Formula	Case	Theory	Remark	Isotropic ⁹¹Zr hyperfine coupling a [MHz]
baddeleyite (ZrO2)	Ga_Zr–Sc_Zr pair, charge -1, spin 1/2, about C1 symmetry, nucleus: Zr with 7 O at 2.05 to 2.29 Å, 4.75 Å from the atom with the most spin	DD-PBE0 on HSE06 geometries	this charge is never the stable one; the isotropic part is numerically unsure by about 3 MHz; the isotropic part lacks core polarization	-0.64